{"compound": "LuMn2S4", "space_group": "Fd-3m, cubic", "method": "r²SCAN", "energy of formation [eV/atom]": -1.3}
{"compound": "NaScS2", "space_group": "R-3m, rhombohedral", "method": "HSE", "computed least direct gap [eV]": 3.69, "density [g/cm³]": 2.73, "energy above competing phases [meV/atom]": -160}
{"compound": "Zr2Pd3AgIn2", "space_group": "R3m, rhombohedral", "method": "r²SCAN", "net moment [μB/atom]": 0.0}
{"compound": "rubidium cyanate (RbOCN)", "space_group": "R3m, rhombohedral", "method": "r²SCAN", "computed least direct gap [eV]": 4.96}
{"compound": "K2RuVO6", "space_group": "I4mm, tetragonal", "method": "a learned potential, which relaxed it where DFT didn't", "volume, as a learned potential alone relaxes it [Å³ per atom]": 11.96, "formation energy, as a learned potential alone relaxes it [eV per atom]": -1.757, "energy above rivals, as a learned potential alone relaxes it [meV per atom]": 130}
{"compound": "cadmium osmate (Cd2Os2O7)", "space_group": "Fd-3m, cubic", "method": "r²SCAN", "volume [Å³/atom]": 12}
{"compound": "Pb3Te2Se", "space_group": "Imm2, orthorhombic", "method": "r²SCAN+rVV10", "density [g/cm³]": 8.09, "energy above competing phases [meV/atom]": 21, "cohesive energy [eV/atom]": 3.37}
{"compound": "lithium niobite (LiNbO2)", "space_group": "Cm, monoclinic", "system": "no spin", "method": "r²SCAN", "density [g/cm³]": 5.56, "cohesive energy [eV/atom]": 5.87}
{"compound": "K7NaBaCu", "space_group": "P-3m1, trigonal", "method": "r²SCAN", "net moment [μB/atom]": 0.0}
{"compound": "Cs3AlO3", "space_group": "P21/c", "method": "DD-r²SCANH with spin-orbit coupling", "computed band gap [eV]": 5.6}
{"compound": "Ra2NiTeO6", "space_group": "Fm-3m, cubic", "method": "r²SCAN", "largest atomic moment [μB]": 1.68, "magnetisation [T]": 0.00, "lead of parallel spins over the best other order [meV per magnetic atom]": -34.8}
{"compound": "silicon tetrafluoride (SiF4)", "space_group": "I-43m, cubic", "method": "HSE", "computed least direct gap [eV]": 11.13}
{"compound": "BaNi2ThO6", "space_group": "Fm-3m, cubic", "method": "r²SCAN+U", "volume [Å³/atom]": 11}
{"compound": "CuMn2F6", "space_group": "P21/c, monoclinic", "method": "r²SCAN", "energy of formation [eV/atom]": -2.5}
{"compound": "BeSc2S4", "space_group": "Pnma, orthorhombic", "method": "r²SCAN", "energy of formation [eV/atom]": -1.9}
{"compound": "ScTi3N5", "space_group": "Cm", "method": "HSE", "computed least direct gap [eV]": 2.63}
{"compound": "Nb2O2BrF5", "space_group": "P1, triclinic", "method": "HSE", "computed least direct gap [eV]": 2.69}
{"compound": "Hf3Pb", "space_group": "R3m, rhombohedral", "method": "r²SCAN", "density [g/cm³]": 13.28, "cohesive energy [eV/atom]": 5.46, "states at Fermi level [per eV per atom]": 0.73}
{"compound": "Cs4Au3F13", "space_group": "C2, monoclinic", "method": "GGA-PBEsol", "density [g/cm³]": 5.45}
{"compound": "Ac2NiMnO6", "space_group": "R-3, rhombohedral", "method": "r²SCAN", "energy of formation [eV/atom]": -2.8}
{"compound": "CONBr", "space_group": "Cmc21, orthorhombic", "method": "r²SCAN+rVV10", "density [g/cm³]": 2.85, "energy above competing phases [meV/atom]": 464, "cohesive energy [eV/atom]": 4.28}
{"compound": "Li3Sr3W2N7", "space_group": "R-3m, rhombohedral", "method": "r²SCAN", "net moment [μB/atom]": 0.0}
{"compound": "Sn2SeS3", "space_group": "Pm", "method": "G0W0 with spin-orbit coupling", "computed band gap [eV]": 2.0}
{"compound": "Ba3Ge4Se", "space_group": "P-43m, cubic", "method": "r²SCAN+rVV10", "density [g/cm³]": 4.85, "energy above competing phases [meV/atom]": 163, "cohesive energy [eV/atom]": 4.12}